| Crystal | System | Theory | Remark | E_seg vs. substitutional solute in bulk Ru (E_seg < 0: segregation favored) [eV] |
|---|---|---|---|---|
| Cr impurity at the Σ7 (21-30)[0001] symmetric tilt grain boundary in hexagonal close-packed Ru | solute on the Ru site 3.1 Å away from the interface plane, boundary area of 0.61 nm² per solute atom | DFT-r2SCAN | this method missed its lab check | -0.15 |